Simulation summary

Crystal & Symmetry & Case & Method & sum of B atomic spin populations [electrons] & sum of N atomic spin populations [electrons] & sum of S atomic spin populations [electrons] \\
\hline
BN & F-43m & S on N's site next to a vacancy of B, charge -1, spin 1/2, about C3v symmetry & DD-PBE0 on HSE06 geometries & 0.06 & 0.61 & 0.32 \\